Computed values

compound  space group  case  theory  result
PdFe<sub>2</sub>MnB<sub>2</sub>  Cmm2, No. 35  under biaxial strain of +1% in the (100) plane  GGA-PBEsol  magnetization M 0.83 μB per atom
α-quartz SiO2  P3221  +1% biaxial strain in the (0001) plane  GGA-PBEsol  ΔE vs. the undeformed cell 0.251 meV atom⁻¹; half-trace of the in-plane stress tensor (compression negative) 0.722 GPa
W<sub>5</sub>Ti<sub>2</sub>  Fmmm, No. 69  uniaxially strained by -0.75% along [001]  GGA-PBE  density of states within about 0.2 eV of the Fermi energy 0.874 states/eV per atom
In<sub>2</sub>CS  R3m, No. 160  -  HSE03  theoretical smallest direct gap 0.334 eV